{"compound": "Sc3ZnAl2(110) surface", "space_group": "P4/mmm, #123", "system": "film thickness 9.3 Å", "method": "r2SCAN", "remark": "doubtful: the cells may differ in a second way, such as a distortion that only some of them made, so their differences needn't come from the stated change", "work function [eV]": 3.72}
{"compound": "Mg4RhAu2Ag(11-20) surface", "space_group": "R-3m, #166", "system": "film thickness 4.5 Å", "method": "r2SCAN", "work function [eV]": 3.74}
{"compound": "Hf3C2", "space_group": "R-3m", "system": "(11-20) surface, 9.8 Å film", "method": "MS-PBEl", "work function [eV]": 3.09}
{"compound": "InAlNSb", "space_group": "P3m1", "system": "(11-20) surface, 5.8 Å film", "method": "PBEsol", "work function [eV]": 4.69}
{"compound": "CaMg2Rh(010) surface", "space_group": "Pnma, #62", "system": "film thickness 3.9 Å", "method": "HISS", "work function [eV]": 3.23}
{"compound": "Ni4Cu3Zn(100) surface", "space_group": "I4/mmm, #139", "system": "film thickness 9.9 Å", "method": "r2SCAN", "remark": "doubtful: the cells may be in different spin or electronic states, so their differences needn't come from the stated change", "work function [eV]": 4.98}
{"compound": "HfTiV2Se8", "system": "freestanding sheet", "method": "PBEsol", "work function [eV]": 5.24}
{"compound": "HfPtGe(10-10) surface", "space_group": "P-62m, #189", "system": "film thickness 5.8 Å", "method": "r2SCAN", "work function [eV]": 4.02}
{"compound": "BaMg2PtAu", "space_group": "I4mm", "system": "(100) surface, 6.6 Å film", "method": "HSEsol", "remark": "doubtful", "work function [eV]": 3.32}
{"compound": "Hf3CSb(100) surface", "space_group": "Cmcm, #63", "system": "film thickness 7.0 Å", "method": "r2SCAN", "work function [eV]": 3.32}
{"compound": "HfZrBi", "space_group": "I4mm", "system": "(110) surface, 13.2 Å film", "method": "HSE06", "work function [eV]": 3.80}
{"compound": "Ag2Al", "space_group": "C2/c", "system": "(001) surface, 4.6 Å film", "method": "r²SCAN+SOC", "work function [eV]": 4.56}
{"compound": "Ca2PdAu(010) surface", "space_group": "P21/m, #11", "system": "film thickness 4.5 Å", "method": "r²SCAN+SOC", "work function [eV]": 3.13}
{"compound": "Sc2ZrN2(11-20) surface", "space_group": "R-3m, #166", "system": "film thickness 8.0 Å", "method": "PBEsol", "work function [eV]": 3.05}
{"compound": "Y6In2N(111) surface", "space_group": "Fm-3m, #225", "system": "film thickness 22.1 Å", "method": "r2SCAN", "work function [eV]": 3.58}
{"compound": "TaAu5", "system": "film, in (10-10) orientation,, ~13 Å thick ({11-20} of the parent hexagonal lattice), outermost Au replaced by Hg", "method": "rMS-RPBEl", "work function [eV]": 4.23}
{"compound": "TaCoCuAl(110) surface", "space_group": "F-43m, #216", "system": "film thickness 8.4 Å", "method": "r²SCAN+rVV10", "work function [eV]": 4.78}
{"compound": "NbW2S4Te2", "space_group": "Cm, #8", "system": "freestanding sheet, 2-layer slab", "method": "rev-vdW-DF2", "work function [eV]": 5.43}
{"compound": "ScZr4N5", "system": "film, in (110) orientation,, film thickness ~10 Å, {210}-oriented with respect to the parent cubic axes, P in place of the outermost N", "method": "HSE06", "work function [eV]": 4.31}
{"compound": "CaCu2Si(10-10) surface", "space_group": "R-3m, #166", "system": "film thickness 4.7 Å", "method": "PBEsol", "work function [eV]": 3.14}
{"compound": "TiMo3(110) surface", "space_group": "Fm-3m, #225", "system": "film thickness 11.0 Å", "method": "PBEsol", "work function [eV]": 4.56}
{"compound": "V2MoRu3", "space_group": "P4/mmm", "system": "(101) surface, 11.1 Å film", "method": "HSE06", "work function [eV]": 3.97}
{"compound": "Fe6Co", "system": "(11-20) film, about 10 Å thick ({321} on the underlying cubic axes), with Al for the outermost Fe", "method": "HSE12s", "remark": "doubtful", "work function [eV]": 4.40}
{"compound": "ScAlGe(010) surface", "space_group": "Cmcm, #63", "system": "film thickness 9.8 Å", "method": "MVS", "work function [eV]": 2.85}
{"compound": "Zr3Se4Te2", "system": "freestanding sheet", "method": "LDA", "remark": "doubtful: the k-mesh, or the interpolation on it, may be too coarse", "work function [eV]": 5.35}
{"compound": "TiTaZnC(11-20) surface", "space_group": "R3m, #160", "system": "film thickness 9.2 Å", "method": "r2SCAN", "work function [eV]": 3.23}
{"compound": "CoNi2Cu(11-20) surface", "space_group": "R-3m, #166", "system": "film thickness 4.9 Å", "method": "r2SCAN", "work function [eV]": 4.43}
{"compound": "Ba3Sr3Ca(0001) surface", "space_group": "P63/m, #176", "system": "film thickness 13.7 Å", "method": "vdW-DF-cx", "remark": "doubtful", "work function [eV]": 0.78}
{"compound": "SrBiAs(001) surface", "space_group": "Cmcm, #63", "system": "film thickness 4.3 Å", "method": "optB88-vdW", "work function [eV]": 4.12}
{"compound": "Sr2AuCu(010) surface", "space_group": "P21/m, #11", "system": "film thickness 8.9 Å", "method": "vdW-DF", "work function [eV]": 2.09}
{"compound": "HfCoGe2", "space_group": "P4/nmm", "system": "(101) surface, 10.4 Å film", "method": "r²SCAN+rVV10", "work function [eV]": 4.91}
{"compound": "NbCo(10-10) surface", "space_group": "P63/mmc, #194", "system": "film thickness 12.9 Å", "method": "HSE06", "work function [eV]": 4.37}